HSE06 gives the (100) surface of YAu2Ga2 [I4/mmm] (6.0 Å film) a density of electronic states g(E) within roughly 0.2 eV on either side of the Fermi level of 0.548 states/eV per atom.
r²SCAN+SOC gives a (110) slab of ScAgZnAl [F-43m, No. 216] (4.5 Å thick) a work function Φ of 4.17 eV.
LDA predicts that a (001) slab of La3Y2Au3 (thickness ≈ 11 Å, indices referred to the ordered cell, Sc substituted for the outermost Y) has a work function Φ of 3.11 eV.
SevenNet-0 (machine-learned potential) predicts that Y8ON3 [C222, No. 21] has a volume per atom of 20.7 A^3/atom.
PET-OMat-S+D3(BJ) (machine-learned potential) predicts that ordered Cd0.25Mg0.5Hg0.25S0.75Se0.25 [Amm2, No. 38] has a G_VRH of 15.38 GPa, a VRH-averaged elastic modulus E of 42.23 GPa, a maximum zone-centre phonon frequency ω_max of the modelled cell of 349.1 cm-1, an energy relative to the composition-weighted average of CdHg3S3Se and CdMg3S3Se in their Amm2 forms of 7.720 meV atom⁻¹, a Poisson's ratio from the Hill-averaged bulk and shear moduli of 0.373 and an isotropic aggregate VP of 4.103 km/s.
GW (G0W0@r²SCAN) gives Se_C in magnesium acetylide [P4_2/mnm, No. 136] (sublattice concentration 1/32) (remark: doubtful) a calculated maximum gap around the Fermi energy of 1.784 eV.
r²SCAN+rVV10 gives Sn4Ge5Si7 [Cm] a density of electronic states g(E) within roughly 0.4 eV on either side of the Fermi level of 0.053 states/eV per atom.
PBEsol gives the (001) surface of monoclinic LaTaO4 [P21/c] (11.5 Å film) a surface energy per unit area of 0.95 J m⁻².
GW (G0W0@r²SCAN) gives CaGa4O7 [C2/c, No. 15] a calculated maximum gap around the Fermi energy of 4.963 eV and a calculated HOMO-LUMO gap of 4.963 eV.
r²SCAN gives Y_Zr (site 2 of 2) in hexagonal ZrPt3 (sublattice concentration 1/8) a lattice parameter a of 5.704 Å, a unit-cell edge length c of 9.305 Å, an average distance from the impurity site to the 12 nearest atoms of 2.880 Å and a lattice volume change on a per-atom basis of 0.661 %.
r²SCAN predicts that a neutral Nb-on-Ti antisite (site 4 of 5) in Ti5NbC2N4 [P3m1] (48-atom cell, from the pure elements) has a defect formation enthalpy ΔHf of 1.45 eV.
PBEsol gives a (100) slab of Sc2Au2Zn3 [C2/m, No. 12] (4.4 Å thick) a surface energy per unit area of 1.43 J m⁻².
PBEsol gives neutral H_i in HfNi6Si4 [P-6m2, No. 187] (supercell size: 33 atoms) a density of electronic states g(E) within roughly 0.4 eV on either side of the Fermi level of 0.448 states/eV per atom.
HISS predicts that Ca2PtGe2 [C2/m, No. 12] has a density of electronic states g(E) within roughly 0.4 eV on either side of the Fermi level of 0.301 states/eV per atom.
SevenNet-l3i5 (machine-learned potential) predicts that a (110) slab of VPd2Zn [P4/mmm, No. 123] (5.8 Å thick) has a surface energy per unit area of 1.44 J m⁻².
EV93 predicts that ordered Ge0.7Si0.3 [I-4m2, No. 119] has a calculated maximum gap around the Fermi energy of 0.776 eV and a calculated HOMO-LUMO gap of 0.776 eV.